the reaction N2* → 2 N* on Si-terminated PtSi(011) (axes b < a < c); harmonic transition-state theory on RPBE//rev-vdW-DF2 (remark: the surface itself rearranges; a structure isn't fully relaxed; a lower minimum than the products' lies just after the saddle; a much lower path may exist); log10 of the reverse reaction rate per site in s⁻¹ at unit coverages and 300 °C: -2.3
P21/c HfO<sub>2</sub> co-doped with 12.5% La and 6.25% Ce on the cation sublattice, charge-compensated by vacancies on 3.12% of O sites, relaxed lattice parameters and positions (zero stress), one Hf<sub>26</sub>La<sub>4</sub>Ce<sub>2</sub>O<sub>62</sub> SQS, no configurational averaging; r2SCAN+rVV10 (remark: not checked against measurements); average high-frequency dielectric constant ε<sub>∞</sub>: 4.69
step MoO<sub>2</sub>I<sub>2</sub>* + Al* → MoO<sub>2</sub>I* + AlI* on Mo(321) with a preadsorbed Al coverage of 5.4 nm⁻², in-plane cell area 1.11 nm²; rev-vdW-DF2 (remark: this method missed its lab check on clean surfaces' barriers); change in transition-state energy from the clean surface, with both energies relative to the gas: 1.54 eV
gaseous Cr(dmap)3, dmap: 1-dimethylamino-2-propoxo; ωB97M-V//PBE0-D3(BJ); BS-doublet energy relative to the quartet state: 77.4 kJ mol⁻¹
L12 Ir<sub>3</sub>Zr; GGA-PBEsol (remark: not checked against measurements); (ħω_p)²: 38.8 eV²
α-Al2O3 [R-3c]; HSE; O-Al bond length (2 nearest Al atoms): 1.85 angstrom; harmonic oxygen–aluminum stretch constant for the 2 closest aluminum atoms: 6.4 eV/Å²; oxygen–aluminum separation for the 3rd to 4th closest neighbouring aluminum atoms: 1.97 angstrom; radial force constant per pair for the 3rd to 4th shortest O–Al distances: 1.4 eV/Å²
gaseous RuO2Cl2, name: dichlorodioxoruthenium; r2SCAN-D4//ωB97X-D3(BJ) (remark: not checked against measurements; the double hybrid and the other functionals disagree); first vertical ionization energy: 9.89 eV
gaseous Ir(CO)(NO), name: carbonyl(nitrosyl)iridium; r2SCAN-D4//ωB97X-D3(BJ) (remark: not checked against measurements; the double hybrid and the other functionals disagree); first vertical ionization energy: 8.98 eV; AIE: 8.79 eV; adiabatic EA: 1.64 eV
4H-SiC (space group P6₃mc) in which N replaces 2.78% of the Si atoms (1.3×10²¹ cm⁻³), ordered array of neutral impurities on quasi-cubic (k) sites, 4 nearest-neighbor C, pure host's r2SCAN lattice, local symmetry C<sub>1h</sub>, spin-orbit coupling neglected; TASK on r2SCAN geometries (remark: not checked against measurements; another form is close in energy, and other methods may prefer it; the valence band edge is ill-defined); calculated mean energy of the majority-spin N p level in the gap (above the valence band edge): 1.04 eV; calculated bottom of the majority-spin N p level in the gap (above the valence band edge): 0.74 eV; calculated top of the majority-spin N p level in the gap (above the valence band edge): 1.19 eV; electron occupancy of the spin-up (majority) N p level in the gap: 100 %; share on N of the majority-spin N p level in the gap: 34 %
gaseous Ga(tBu)3⁻, doublet, anion of: tris(tert-butyl)gallium; ωB97X-D3(BJ); Ga–C distance (center to ligand): 2.084 angstrom; angle C-Ga-C: 112 degrees
silicon (amorphous, hydrogenated, 10 at.% H, cell formula H<sub>12</sub>Si<sub>108</sub>), one H2O molecule, lowest-energy interstitial site of one cell, centre 2.31 Å from the nearest pristine host atom, shortest nonbonded contact H···H 1.94 Å; r2SCAN on r2SCAN+rVV10 geometries (remark: not checked against measurements; a learned potential made the glass; for the intact gas, which may also react with the glass); gas insertion energy E<sub>ins</sub> (w.r.t. the free gas, negative for binding): -0.12 eV
the (11-26)[1-100] symmetric tilt grain boundary in hcp Os; LAK + Landauer transport (remark: the same calculation in r2SCAN missed its lab check); specific resistance: 0.804 fΩ m²; average probability of electron reflection: 53.9 %; G/A (Landauer): 0.6709 ×10¹⁵ S/m²
tantalum monocarbide (TaC) [Fm-3m], vacancy-mediated Cu diffusion, on the Ta sublattice, in a pair with one Ta vacancy; RPBE on r2SCAN geometries (remark: the same calculation in r2SCAN missed its lab check); E<sub>a</sub> for diffusion at constant c<sub>v</sub>: 4.08 eV
gaseous NCO, name: the neutral radical of the isocyanato ligand; B2GP-PLYP-D3(BJ)//ωB97X-D3(BJ); AIE: 11.71 eV; adiabatic EA: 3.60 eV
cleavage of hydrogen from surface-bound CHCC, with CCC and H both staying adsorbed, on NbSi<sub>2</sub>(10-12) terminated by silicon; r2SCAN+rVV10//rev-vdW-DF2 (remark: the same calculation in rev-vdW-DF2 missed its lab check; the surface itself rearranges); energy barrier for the surface reaction from the adsorbed initial state: 1.25 eV
isolated MgO(110) slab of 10 cation planes built from the B1 (Fm-3m) phase, 2×2 cell, with 1 × (O replaced by 2 Cl) on each face per 50 Å² cell; r2SCAN+rVV10 (remark: not checked against measurements); deviation of the cation interplanar spacing d_1,2 from its bulk value (planes indexed from the surface, averaged over the two film surfaces): 18.3 %; deviation of the cation interplanar spacing d_2,3 from its bulk value (planes indexed from the surface, averaged over the two film surfaces): -0.8 %; deviation of the cation interplanar spacing d_3,4 from its bulk value (planes indexed from the surface, averaged over the two film surfaces): 1.0 %; deviation of the cation interplanar spacing d_4,5 from its bulk value (planes indexed from the surface, averaged over the two film surfaces): -0.3 %; deviation of the cation interplanar spacing d_5,6 from its bulk value (planes indexed from the surface, averaged over the two film surfaces): 0.3 %
gaseous Zr(OiPr)2, name: diisopropoxozirconium; r2SCAN-D4//ωB97X-D3(BJ) (remark: a ground state's spin is unsure); ΔE(singlet → triplet) excluding zero-point energy: -0.02 eV
(Zn, Si) co-doped layered hexagonal GaN with 12.5% Zn and 12.5% Si on the cation sites, layers held flat, relaxed lattice parameters and positions (zero stress), one Ga<sub>36</sub>Zn<sub>6</sub>Si<sub>6</sub>N<sub>48</sub> SQS, no configurational averaging; LDA (remark: not checked against measurements); a-axis lattice parameter: 3.263 angstrom; unit-cell dimension along the c axis: 4.604 angstrom
3C-carborundum [F-43m], O<sub>C</sub> defect, ground-state structure at each charge state q; DD-r2SCAN (remark: not checked against measurements); trace of the relaxation volume tensor for q = +1, E<sub>F</sub> at the VBM: -1.1 Å^3; V<sub>rel</sub> (q = +1, E<sub>F</sub> = CBM): -1.4 Å^3; slope of defect formation energy vs. (001) biaxial tensile strain, charge state +1, Fermi level at VBM: 22 meV/%; linear coefficient of E<sub>f</sub>(ε) for uniaxial stress in the [110] direction, ε > 0 in tension, charge state +1, ε<sub>F</sub> at the VBM: 11 meV/%
electron-induced heterolytic cleavage SO<sub>2</sub>I<sub>2</sub> → SOI<sub>2</sub>⁺ + O⁻ with isomerization of the cation in the gas phase; B2GP-PLYP-D3(BJ)//ωB97X-D3(BJ) (remark: not checked against measurements); 0 K thermochemical limit for the reaction: 11.71 eV
the transition state of the gas-phase protolysis CoCp(CO)2 + HCl → CoCl(CO)2 + CpH, singlet path; ωB97X-D3(BJ); breaking Co–C bond length: 2.08 angstrom; Co-C Mayer bond order (breaking bond): 2.09; breaking H–Cl bond length: 1.83 angstrom; H-Cl Mayer bond order (breaking bond): 0.34; length of the developing cobalt–chlorine bond: 2.99 angstrom; Co–Cl Mayer bond order (forming bond): 0.25
wurtzite AlN doped with Hf (6.25% of cation sites), charge-compensated by cation vacancies (2.08% of cation sites), (0001) monodomain film, in-plane biaxial strain -1%, a single quasi-random Al<sub>44</sub>Hf<sub>3</sub>N<sub>48</sub> configuration; LDA (remark: not checked against measurements); C<sub>11</sub>: 374 GPa; C<sub>12</sub>: 156 GPa; C<sub>13</sub>: 117 GPa; C<sub>33</sub>: 341 GPa; C<sub>44</sub>: 100 GPa
dissociation of adsorbed MoO<sub>2</sub>(NH<sub>3</sub>)Br<sub>2</sub> into adsorbed MoO<sub>2</sub>(NH<sub>3</sub>)Br and Br on Mo/N-terminated β-Mo<sub>2</sub>N(001); rev-vdW-DF2 (remark: this method puts whole depositions too far uphill); ΔE<sub>r</sub> (each adsorbed species calculated separately): 0.00 eV
CaCu5-type Cu<sub>5</sub>La [P6/mmm], at the r2SCAN equilibrium geometry; HSE06 + Boltzmann transport with a constant relaxation time (remark: the same calculation in r2SCAN missed its lab check on Hall coefficients for a constant mean free path; a component's sign depends on the scattering that is assumed; so anisotropic that a polycrystal's value can lie far from the mean); 295 K ordinary Hall coeff. (low field, B along a, − for electrons, + for holes): 0.153 ×10⁻¹⁰ m³/C; normal Hall coefficient at 295 K in a weak magnetic field parallel to c (negative for n-type conduction): -12.2 ×10⁻¹⁰ m³/C; low-field ordinary Hall constant at 295 K, averaged over field directions (positive if hole-like): -3.98 ×10⁻¹⁰ m³/C